crystal	case	theory	remark	result
Cl-covered Mo(100) at a coverage of 7.6 Cl atoms/nm², starting from the clean surface	removal of one surface atom as Mo(g), cell area 0.79 nm²	RPBE//r2SCAN+rVV10	not checked against measurements; an upper bound; r2SCAN+rVV10's magnetism here may be an artefact	E_removal (easiest site found, any ligands from the surface) 5.94 eV
the reaction dmbd* → CH3C(CH)C(CH2)CH3* + H* on Ru(10-15)	dmbd: 2,3-dimethylbutadiene	harmonic transition-state theory on optB88-vdW//rev-vdW-DF2	the same calculation in rev-vdW-DF2 missed its lab check on barriers	log10(k1/s⁻¹), forward step, T = 200 °C 5.0; log10(k1/s⁻¹), forward step, T = 300 °C 6.4; log10(k1/s⁻¹), forward step, T = 400 °C 7.5; log10 of the reverse rate constant in s⁻¹ at 300 °C, per site at unit coverages 7.7; reactive sticking coefficient at 300 °C (log10) 0.0